Computed values

CsKNaTlF6 (P-1) was studied in HSEsol, where its calculated band gap equals 5.67 eV. CaPoO3 (R-3) was studied in PBE0, where its calculated band gap equals 4.83 eV. ClNbS3Se2W2 (Pm) was studied in HSE06+D3, where its calculated band gap equals 1.06 eV. RhSi (P63/mmc) was studied in hybrid DFT (HSE06), where its calculated band gap equals 0.00 eV.